According to RPBE, a perfect crystal of fcc Cu (pulled normal to (001) at 0 K with the lateral lattice held and no shear, in its smallest cell, which allows no slip, tension positive) has a normal stress σ at a strain of 0% of -0.1 GPa, a normal stress σ at a strain of 3% of 4.0 GPa, a normal stress σ at a strain of 6% of 7.7 GPa, a normal stress σ at a strain of 9% of 10.8 GPa, a normal stress σ at a strain of 12% of 13.3 GPa and a normal stress σ at a strain of 15% of 15.3 GPa.